{"formula": "MgTaRh2", "sg": "Fm-3m", "xc": "AM05", "remark": "doubtful: it includes the strain energy of another functional's geometry", "formation energy per atom [eV/atom]": -0.52}
{"formula": "Pt6Ga8Si (platinum gallium silicide)", "sg": "R-3", "xc": "PBEsol+SOC", "formation energy per atom [eV/atom]": -0.57}